Crystal, Space group, System, Functional, Remark, ΔE_sub [eV]
Nb2Ta3TiC3, "P3m1, no. 156", "molybdenum on the tantalum site (site 1 of 3), 1/12 substitution", r2SCAN+D3(BJ)-ATM, -, 0.72
Cd4S3Se, "Pmn2_1, no. 31", "aluminum on the cadmium site (site 1 of 3), 1/16 substitution", N12, doubtful: it includes the strain energy of another functional's geometry, 0.20